Within HSE06 on r2SCAN geometries, an O atom (neighbours Ga at 1.81 Å (which has 4 O), Ga at 2.03 Å (6 O), Ga at 2.05 Å (5 O), Ga at 2.19 Å (5 O); 2.34 Å from the defect) at an O vacancy (charge +2; the missing O was bonded to 3 Ga; nearest metals Ga at 2.1 Å, Ga at 2.5 Å, Ga at 2.8 Å, Ga at 3.1 Å and Ga at 3.2 Å) in amorphous indium-gallium oxide (1:5 In:Ga) (remark: such values missed their lab check; a learned potential made the glass; the sign means little, as η is near 1) is found to have a ¹⁷O QCC (C_Q) of -2.50 MHz and an asymmetry parameter of the nuclear quadrupole interaction of 0.94.
An O atom (bonded to 3 Ga; 2.21 Å from the defect) at interstitial H (charge -1; as a hydroxyl; nearest metals In at 2.7 Å, In at 2.9 Å, Ga at 3.1 Å, Ga at 3.2 Å and In at 3.2 Å) in amorphous In-Ga-Zn oxide (In:Ga:Zn = 1:2:1) was studied in LAK on r2SCAN geometries (remark: such values missed their lab check; a learned potential made the glass; metals trap two of the electrons, and in HSE06 such forms are almost never as stable as charge +1; includes a lasting rearrangement of the glass), where its ¹⁷O QCC (C_Q) equals 4.53 MHz.
Within LAK on r2SCAN geometries, an O atom (bonded to 3 In at 2.14 to 2.21 Å) in amorphous phase of In-Ga-Zn-O with 10:1:1 cation stoichiometry (no defects, quench #7) (remark: such values missed their lab check; a learned potential made the glass) is found to have a ¹⁷O QCC (C_Q) of 2.22 MHz.
Within LAK on r2SCAN geometries, an O atom (bonded to 1 In and 2 Ga at 1.85 to 2.20 Å) in amorphous phase of In-Ga-Zn-O with 2:3:1 cation stoichiometry (no defects, quench #4) (remark: such values missed their lab check; a learned potential made the glass) is found to have a ¹⁷O QCC (C_Q) of -4.53 MHz.
An O atom (bonded to 3 In and 1 Ga; 3.92 Å from the defect) at interstitial H (charge -1; as a hydroxyl; nearest metals Ga at 2.5 Å, In at 2.6 Å, In at 2.7 Å, Ga at 2.8 Å and In at 3.5 Å) in amorphous In-Ga oxide (In:Ga = 2:1) was studied in LAK on r2SCAN geometries (remark: such values missed their lab check; a learned potential made the glass; it may ionize in a larger cell; metals trap two of the electrons, and in HSE06 such forms are almost never as stable as charge +1), where its ¹⁷O QCC (C_Q) equals -1.98 MHz.
An O atom (bonded to 2 In and 1 Ga; 3.48 Å from the defect) at interstitial H (charge -1; as a hydroxyl; nearest metals Ga at 2.4 Å, Ga at 2.4 Å, In at 3.0 Å, In at 3.0 Å and Zn at 3.3 Å) in amorphous In-Ga-Zn oxide (In:Ga:Zn = 3:1:1) was studied in r2SCAN (remark: such values missed their lab check; a learned potential made the glass; metals trap two of the electrons, and in HSE06 such forms are almost never as stable as charge +1; includes a lasting rearrangement of the glass), where its ¹⁷O QCC (C_Q) equals 5.26 MHz and its asymmetry parameter of the nuclear quadrupole interaction equals 0.60.
An O atom (bonded to 2 Ga and 1 Zn; 3.94 Å from the defect) at interstitial H (charge +1; as a hydroxyl; nearest metals Ga at 2.3 Å, Zn at 2.6 Å, Zn at 2.6 Å, Ga at 3.1 Å and Zn at 3.1 Å) in amorphous Ga-Zn oxide (Ga:Zn = 2:1) was studied in HSE06 on r2SCAN geometries (remark: such values missed their lab check; a learned potential made the glass), where its ¹⁷O QCC (C_Q) equals -4.64 MHz.
An O atom (bonded to 3 In and 1 Ga; 3.88 Å from the defect) at interstitial H (charge -1; as a hydroxyl; nearest metals Ga at 2.4 Å, Ga at 2.6 Å, In at 2.7 Å, Ga at 2.9 Å and In at 2.9 Å) in amorphous indium-gallium oxide (1:2 In:Ga) was studied in HSE06 on r2SCAN geometries (remark: such values missed their lab check; a learned potential made the glass; metals trap two of the electrons, and in HSE06 such forms are almost never as stable as charge +1; includes a lasting rearrangement of the glass), where its ¹⁷O QCC (C_Q) equals -1.96 MHz.
An O atom (neighbours In at 2.08 Å (which has 5 O), In at 2.18 Å (5 O), In at 2.24 Å (6 O), In at 2.53 Å (6 O); 1.98 Å from the defect) at an O vacancy (charge +2; the missing O was bonded to 3 In; nearest metals In at 2.0 Å, In at 2.0 Å, In at 2.2 Å, In at 3.4 Å and In at 3.4 Å) in amorphous In-Zn oxide (In:Zn = 2:1) was studied in LAK on r2SCAN geometries (remark: such values missed their lab check; a learned potential made the glass), where its ¹⁷O QCC (C_Q) equals -3.14 MHz and its asymmetry parameter of the nuclear quadrupole interaction equals 0.60.
Within r2SCAN, an O atom (bonded to 3 Ga; 2.80 Å from the defect) at an O vacancy with one H 2.9 Å away (charge -1; as H on metal; the missing O was bonded to 3 Ga; the metals nearest to the vacant site are Ga at 1.5 Å, Ga at 1.6 Å, Ga at 2.1 Å, Ga at 3.1 Å and Ga at 3.5 Å) in amorphous gallium-zinc oxide (5:1 Ga:Zn) (remark: such values missed their lab check; a learned potential made the glass; metals trap two of the electrons) is found to have a ¹⁷O QCC (C_Q) of 6.04 MHz and an asymmetry parameter of the nuclear quadrupole interaction of 0.10.
Within r2SCAN with semicore states, an O atom (bonded to 2 Ga and 1 Zn at 1.85 to 1.96 Å) in amorphous phase of In-Ga-Zn-O with 1:4:1 cation stoichiometry (no defects, quench #6) (remark: such values missed their lab check; a learned potential made the glass) is found to have a ¹⁷O QCC (C_Q) of 4.60 MHz.
An O atom (bonded to 2 In and 1 Zn; to 3 In and 2 Zn without the defect; 3.47 Å from the defect) at an O vacancy holding one H (charge +1; as H on metal; the missing O was bonded to 3 In and 2 Zn; nearest metals Zn at 1.9 Å, In at 2.1 Å, In at 2.5 Å, In at 2.7 Å and Zn at 2.7 Å) in amorphous indium-zinc oxide (1:2 In:Zn) was studied in r2SCAN (remark: such values missed their lab check; a learned potential made the glass), where its ¹⁷O QCC (C_Q) equals 2.47 MHz and its asymmetry parameter of the nuclear quadrupole interaction equals 0.68.